formula & theory & remark & E$_{act}$ vs. separately adsorbed reactants [eV] \\
\hline
elementary step cyclo[CCCH$_{2}$CH$_{2}$CHCHCH$_{2}$CH]* + O* -> cyclo[CCCH$_{2}$CH$_{2}$CCHCH$_{2}$CH]* + OH* on the Ru(0001) surface & optB88-vdW//rev-vdW-DF2 & the same calculation in rev-vdW-DF2 missed its lab check & 1.46 \\